{"compound": "orthorhombic diniobium carbide (Nb2C)", "space_group": "Pbcn", "method": "MACE-MPA-0 (machine-learned potential)", "volume [Å3/atom]": 14.1}
{"compound": "hexagonal K3Ag3Bi2", "space_group": "P-6m2", "method": "DFT (r2SCAN)", "volume [Å3/atom]": 31.7}
{"compound": "orthorhombic TiMoSi2", "space_group": "Pmm2", "system": "biaxially strained by -0.75% in the (001) plane", "method": "DFT (LDA)", "volume [Å3/atom]": 14.0}
{"compound": "tetragonal Fe9Pt2Pd", "space_group": "P4/mmm", "method": "DFT (PBE)", "volume [Å3/atom]": 13.0}